Computed values

| crystal | symmetry | system | method | remark | result |
|---|---|---|---|---|---|
| silicon | - | tantalum at an interstitial site, most stable configuration on the diffusion path | r2SCAN | this method missed its lab check | lowest principal elastic dipole moment at charge 0 (positive sign: defect expands the lattice) 3.4 eV; middle principal value of the elastic dipole tensor P<sub>ij</sub> at q = 0 (positive = expands the crystal) 3.4 eV; elastic dipole tensor, max. principal value (q = 0, > 0 for expansion) 4.6 eV |
| amorphous InGaZnO<sub>4</sub> | - | In atom (with a share of the trapped electrons; neighbours O at 2.10, 2.18 and 2.29 Å; nearest metal Ga at 2.64 Å; 1.36 Å from the defect) at an O vacancy (charge 0; the missing O was bonded to 1 In, 1 Ga and 1 Zn; nearest metals In at 1.4 Å, Ga at 1.6 Å, Zn at 2.3 Å, Zn at 2.8 Å and Zn at 3.0 Å) | r2SCAN | such values missed their lab check, which had only other elements; a learned potential made the glass | nuclear quadrupole interaction constant C_Q(¹¹⁵In) 316 MHz; EFG asymmetry parameter η 0.82 |
| SiH2I2 adsorbed on bare Ru(0001) | - | coverage 0.99 per nm², reacted: split into Si (on Ru), 2 × H (on Ru) and 2 × I (on Ru), 2 Si-H and 2 I-Si bonds opened | rev-vdW-DF2 | - | shortest adsorbate–surface Si–Ru distance 2.33 angstrom |
| α-cristobalite SiO<sub>2</sub>(101) slab bearing 4.9 single silanols (≡Si-OH) per square nanometer of surface | - | band of the O-H stretch of OH bonded to Si (3 modes per cell) at the reacting site before the step O-H* + Si(nPr)(OMe)3 → O-Si(nPr)(OMe)2* + MeOH, 1.6 nm² surface cell | r2SCAN+rVV10 | not checked against measurements | IR intensity per cell with the field normal to the surface 11 km/mol |
| reaction Mo(PhEt)2(g) + 22/3 (CH3)2NNH2(g) → Mo(s) + 22/3 CH3NCH2(g) + 22/3 HCN(g) + 26/3 CH4(g) | - | PhEt: ethylbenzene | RPBE//rev-vdW-DF2 | this method missed its lab check, putting depositions too far uphill | reaction energy from total electronic energies 0.31 eV; Gibbs reaction energy at 200 °C, all gases at 1 bar each -13.05 eV; Gibbs reaction energy at 300 °C, all gases at 1 bar each -15.46 eV; Gibbs reaction energy at 400 °C, all gases at 1 bar each -17.87 eV |
| a-Si<sub>3</sub>N<sub>4</sub> with an areal density of 4.3 per nm² for NH<sub>2</sub> and 4.3 per nm² for NH | - | bis(cyclopentadienyl)ruthenium adsorbed on a full inhibitor layer of acetylacetone (enol) (bound by Hacac + NH2* → C5H7O2* + NH3; 3.4 per nm²), less one molecule per cell,, surface cell area 1.16 nm² | transition-state theory on rev-vdW-DF2//r2SCAN+rVV10 | not checked against measurements; one patch of a glass that a learned potential made; the slab has a lower form; with estimated vibrations | activation energy for molecular desorption from the Arrhenius equation at 250 °C 0.54 eV; log10 of the molecular desorption rate constant in s⁻¹ at 150 °C 9.9; log10 of the molecular desorption rate constant in s⁻¹ at 250 °C 11.1; log10 of the molecular desorption rate constant in s⁻¹ at 350 °C 11.9 |
| monoclinic HfO2 | P21/c | interstitial Au, net spin 1 μB at charge 0 and 0 μB at charge -1 | r2SCAN + one-dimensional multiphonon theory with HSE06 coupling | one charge is never the lowest (negative U); one vibration describes it poorly; the host also self-traps holes; other routes probably dominate; such values missed their lab check badly, and real capture can be far faster | σ<sub>p</sub> (direct multiphonon, 300 K, q = -1) 5e-19 cm² |